DFT results

[DFT-HSE06] Mg3MnS4 (No. 215): theoretical band gap = 4.0 eV
[DFT-HSE06] CuIn2PSe2 (I-4m2): theoretical band gap = 0.8 eV